Computed values

UHf2S6 (C2/m) | r2SCAN+rVV10 | work function of the layer 5.34 eV | M_tot (monolayer) 2 μB per formula unit | vertical distance between the top and bottom atoms of a layer 2.87 Å | lattice strain on going from bulk to free-standing monolayer 0.0 % | interlayer d-spacing of the bulk 5.92 Å
monoclinic NiVTe4 (C2/m, No. 12) | r2SCAN+rVV10 | work function of the layer 5.10 eV | vertical distance between the top and bottom atoms of a layer 3.24 Å | interlayer d-spacing of the bulk 5.94 Å | shortest interlayer contact 3.66 Å
orthorhombic CuMnO2F2 (Cmmm, No. 65) | r2SCAN+U+rVV10 | work function of the layer 6.91 eV | M_tot (monolayer) 4 μB per formula unit | vertical distance between the top and bottom atoms of a layer 2.52 Å | interlayer d-spacing of the bulk 3.79 Å | shortest interlayer contact 2.50 Å
monoclinic Fe2NbS3 (P2_1/m, No. 11) | r2SCAN+rVV10 | work function of the layer 5.04 eV | M_tot (monolayer) 4.95 μB per formula unit | vertical distance between the top and bottom atoms of a layer 3.37 Å | interlayer d-spacing of the bulk 5.99 Å | shortest interlayer contact 3.49 Å